Q: What does vdW-DF-C09 give for a two-dimensional structure of Mo4NbSSe9?
A: The density of states within about 0.4 eV of the Fermi level is 0.411 states/eV per atom.

Q: What does HSE give for AlGaMgS3Te [P1]?
A: The shear modulus (Hill average) is 21.37 GPa, the Young's modulus (Hill average) is 54.37 GPa, the Poisson's ratio (Hill average) is 0.272, the longitudinal speed of sound in a polycrystal is 4.543 km/s, the transverse speed of sound in a polycrystal is 2.541 km/s and the elastic Debye temperature is 289.1 K.

Q: What does GGA-PBEsol give for Ag5Pd6Mg [C2/m]?
A: The density of states within about 0.4 eV of the Fermi level is 0.486 states/eV per atom.

Q: What does HSE give for ordered Cr3Sn0.25Si0.75 [Fm-3]?
A: The energy of formation is 0.63 eV/atom.

Q: What does PET-OMat-S (machine-learned potential) give for Tl4CsI5 [Immm]?
A: The bulk modulus is 12 GPa.

Task: estimate the BEEF-vdW result for Na substituting for Sc in ScTe [P63/mmc] (1 in 16).
Answer: density of states within about 0.4 eV of the Fermi level 0.667 states/eV per atom

Task: estimate the GGA-PBEsol result for the (100) surface of Li2MgTiO4 [I-4m2] (4.0 Å film).
Answer: electron affinity 2.14 eV

Q: What does GGA-PBEsol give for SrLa2 [P-3m1]?
A: The bulk modulus is 21 GPa.